DFT results

1. barium hexafluorostannate (R-3, No. 148): r²SCAN shear elastic modulus 26 GPa, E-modulus 65 GPa